First-principles data

Formula, Method, Remark, Result
GaS/BiOI vdW heterojunction, r²SCAN+rVV10 with HSE06 band edges, this method failed a lab check: barrier for holes, valence-band edge of BiOI above that of GaS 0.0309 eV
P3121 GaAsO4(0001) on Fd-3m Si(111), r²SCAN+rVV10 with HSE06 band edges, -, valence-band edge of GaAsO4 above that of Si -3.60 eV; conduction-band edge of GaAsO4 above that of Si 0.594 eV
Im-3m Li(110) on P21/m ZrTe3(001), r²SCAN+rVV10, -, work per unit area to separate the interface into two free surfaces 1.42 J/m^2; minimum distance across the interface d_min 2.78 Å; CPD -1.79 eV
"β-AlGaO3/β-Al0.75In0.25GaO3 heterojunction, strained to β-Al0.25Ga1.75O3 (010)", a dielectric-dependent hybrid+SOC, -, conduction-band edge of β-Al0.75In0.25GaO3 above that of β-AlGaO3 -0.570 eV; computed band gap E_g of β-AlGaO3 6.19 eV; computed band gap E_g of β-Al0.75In0.25GaO3 5.58 eV
HoS(100) (Fm-3m) on TaSi2(10-11) (P6_422), r²SCAN+rVV10, -, work per unit area to separate the interface into two free surfaces 1.84 J/m^2; minimum distance across the interface d_min 2.80 Å; CPD -2.63 eV
"P4/nmm PrOBr(001) on Fd-3m Ge(110), fit 2", r²SCAN+rVV10 with HSE06 band edges, 4f levels left out, valence-band edge of PrOBr above that of Ge -3.04 eV; conduction-band edge of PrOBr above that of Ge 1.66 eV
"NaI(100) (Fm-3m) on an AgInTe2(001) (I-42d) substrate, coincidence cell 2", r²SCAN+rVV10 with HSE06 band edges, -, valence-band edge of NaI above that of AgInTe2 -0.554 eV; conduction-band edge of NaI above that of AgInTe2 3.12 eV
monolayer antimonene on NiSi2(111), r²SCAN+rVV10 with HSE06 band edges, "the sheet didn't stay whole; this method failed a lab check: a barrier's change between two contacts, against spectra", electron Schottky barrier 1.02 eV; hole Schottky barrier 0.451 eV
"Cu2ZnSnS4(001) (I-4) on a Cu2ZnGeSe4(001) (I-42m) substrate, coincidence cell 2", r²SCAN+rVV10 with HSE06 band edges, -, valence-band edge of Cu2ZnSnS4 above that of Cu2ZnGeSe4 -0.0371 eV; conduction-band edge of Cu2ZnSnS4 above that of Cu2ZnGeSe4 0.497 eV
PbS(100) (Fm-3m) on a KCl(100) (Fm-3m) substrate, r²SCAN+rVV10 with HSE06 band edges, -, valence-band edge of PbS above that of KCl 3.23 eV; conduction-band edge of PbS above that of KCl -2.93 eV
KBr(001) with a Cd(0001) overlayer, r²SCAN+rVV10 with HSE06 band edges, -, electron Schottky barrier 2.35 eV
ScAuSn(100) (F-43m) on PbTe(100) (Fm-3m), r²SCAN+rVV10, -, work per unit area to separate the interface into two free surfaces 1.32 J/m^2; minimum distance across the interface d_min 2.94 Å; interfacial dipole shift 0.365 eV
Si(110) (Fd-3m) on GeSe(001) (Pnma), r²SCAN+rVV10, -, work per unit area to separate the interface into two free surfaces 1.35 J/m^2; minimum distance across the interface d_min 2.35 Å; interfacial dipole shift 0.667 eV
MnTe(10-12) (P6_3/mmc) on an AlGaN2(010) (Pmc2_1) [wurtzite (10-10)] substrate, r²SCAN+rVV10 with HSE06 band edges, -, valence-band edge of MnTe above that of AlGaN2 2.37 eV; conduction-band edge of MnTe above that of AlGaN2 -0.958 eV
Pb-terminated PbTiO3(100) with a Ru(0001) overlayer, r²SCAN+rVV10, -, interfacial separation 2.26 Å
"SrBi2O4(100) (C2/m) on SiO2(10-11) (P3_221), coincidence cell 2", r²SCAN+rVV10, -, work per unit area to separate the interface into two free surfaces 0.826 J/m^2; minimum distance across the interface d_min 1.59 Å; interfacial dipole shift -2.57 eV
Y3Ge4(001) (Cmcm) on Si3N4(10-10) (P6_3/m), r²SCAN+rVV10, -, minimum distance across the interface d_min 2.00 Å; interfacial dipole shift -2.34 eV
Y2Ti2O7(100) (Fd-3m) on TaON(100) (P2_1/c), r²SCAN+rVV10, -, work per unit area to separate the interface into two free surfaces 1.50 J/m^2; minimum distance across the interface d_min 1.92 Å; interfacial dipole shift -0.668 eV
TlSbTe2(0001) (R-3m) on a MoSe2(0001) (P6_3/mmc) substrate, r²SCAN+rVV10 with HSE06 band edges, -, valence-band edge of TlSbTe2 above that of MoSe2 1.17 eV; conduction-band edge of TlSbTe2 above that of MoSe2 -0.119 eV
LiO(0001) (P6_3/mmc) on a Cu2O(111) (Pn-3m) substrate, r²SCAN+rVV10 with HSE06 band edges, -, valence-band edge of LiO above that of Cu2O -0.179 eV; conduction-band edge of LiO above that of Cu2O 2.23 eV
CdBr2/HfS2 vdW heterojunction, r²SCAN+rVV10 with HSE06 band edges, this method failed a lab check: barrier for holes, valence-band edge of HfS2 above that of CdBr2 1.02 eV
PrCd(100) (Pm-3m) on CdCl2(0001) (R-3m), r²SCAN+rVV10, -, minimum distance across the interface d_min 2.80 Å; interfacial dipole shift -1.24 eV
AlInAs2(001) (P-4m2) [zincblende (100)] on Cu2WS4(001) (I-42m), r²SCAN+rVV10, -, work per unit area to separate the interface into two free surfaces 0.287 J/m^2; minimum distance across the interface d_min 2.93 Å; interfacial dipole shift 0.154 eV
CaTi2O4(001) (Cmcm) on LiBr(110) (Fm-3m), r²SCAN+rVV10, -, minimum distance across the interface d_min 1.82 Å; interfacial dipole shift -0.0942 eV